Calculated properties

We ran r²SCAN+rVV10 on ZrN (zirconium(III) nitride) (space group No. 187) (remark: doubtful) and found that its Fermi velocity averaged over the Fermi surface is 3.136 10⁵ m/s. We ran DFT-PBE on dhcp palladium (space group No. 194) ((0001) in-plane biaxial strain of +3%) (remark: doubtful) and found that its Fermi velocity averaged over the Fermi surface is 2.063 10⁵ m/s. When EuHfP2 (space group R-3m) (at 1.5 GPa) is calculated with LDA+U, the Fermi velocity averaged over the Fermi surface is 4.937 10⁵ m/s and the largest local magnetic moment (spin contribution) is 6.637 Bohr magnetons. We ran PBE+D3 on face-centered cubic aluminium (remark: doubtful) and found that its Fermi velocity averaged over the Fermi surface is 14.48 10⁵ m/s.